{"compound": "Al4 Bi2 P1 Sb1", "space_group": "P3m1", "system": "neutral Sb vacancy defect, 32-atom supercell", "method": "PBE+D3(BJ)", "density of states within about 0.4 eV of the Fermi level [states/eV per atom]": 0.227}
{"compound": "Li3In", "space_group": "Fm-3m", "system": "Cd substituting for Li (next to 8 Li), 1 in 24", "method": "PBEsol", "density of states within about 0.4 eV of the Fermi level [states/eV per atom]": 0.377}
{"compound": "Be12Ta", "space_group": "C2/m", "method": "PBE", "density of states within about 0.4 eV of the Fermi level [states/eV per atom]": 0.188}
{"compound": "C3 Hf2 Ta1 W1", "space_group": "R3m", "system": "Sc-for-Ta substitution, 1 out of 4", "method": "PBE", "density of states within about 0.4 eV of the Fermi level [states/eV per atom]": 0.415}
{"compound": "Ca2 Ir2 O5 S1", "space_group": "Cm", "method": "PBE", "density of states within about 0.4 eV of the Fermi level [states/eV per atom]": 0.459, "spin polarisation near the Fermi level [%]": -21.08, "largest spin moment on one atom [μB]": 0.532, "energy of mixing from CaIrO3 and CaIrS3 in the Cmcm structure [meV/atom]": 89.78}
{"compound": "Ga1 Sc6 Te2", "space_group": "P-62m", "system": "neutral Te on the Sc site (12-fold site), 27-atom supercell", "method": "PBEsol", "density of states within about 0.4 eV of the Fermi level [states/eV per atom]": 0.961}
{"compound": "cubic double perovskite Ba2NaOsO6", "system": "neutral O vacancy defect, 30-atom supercell", "method": "r²SCAN", "remark": "doubtful", "density of states within about 0.4 eV of the Fermi level [states/eV per atom]": 0.291, "spin polarisation near the Fermi level [%]": 91.68}
{"compound": "Ge4 Ir1 La2 Pd3", "space_group": "P4mm", "system": "Zn-for-Ge substitution (next to 2 Ir and 2 Pd), with 25% zinc", "method": "PBEsol", "density of states within about 0.4 eV of the Fermi level [states/eV per atom]": 0.634}
{"compound": "Al7 In2 Ni6", "space_group": "R3", "method": "PBE", "density of states within about 0.4 eV of the Fermi level [states/eV per atom]": 0.299, "energy of mixing from Ni2In3 and Ni2Al3 in the P-3m1 structure [meV/atom]": 26.18}
{"compound": "Pt1 Se1 Te1", "space_group": "P3m1", "system": "neutral Te on the Pt site, 27-atom supercell", "method": "PBEsol", "density of states within about 0.4 eV of the Fermi level [states/eV per atom]": 0.391}
{"compound": "C2 Ge4 Pb5 Sn1", "space_group": "C2", "method": "PBEsol", "density of states within about 0.4 eV of the Fermi level [states/eV per atom]": 0.268, "energy of mixing from Sn3CGe2 and Pb3CGe2 in the I-4m2 structure [meV/atom]": -1.849}
{"compound": "Ni1 Pt1 Si2", "space_group": "P4mm", "method": "SCAN", "density of states within about 0.4 eV of the Fermi level [states/eV per atom]": 0.268}